reaction Ru(C6H6)(chd)* → Ru(cyclo[CH2CHCHCHCHCH])(C6H6)* + H* on Ru(0001) precovered with 3.8 NH per nm², 1.59 nm² cell, chd: 1,3-cyclohexadiene; RPBE//rev-vdW-DF2 (remark: the reactant is unbound in this method, so this means little); E_TS − E_IS, with the adsorbed reactant as initial state: 0.72 eV
gaseous B(NMe2), name: (dimethylamido)boron; ωB97M-V without VV10//ωB97X-D3(BJ) (remark: not checked against measurements); electronic contribution to the mean static polarizability: 8.22 Å3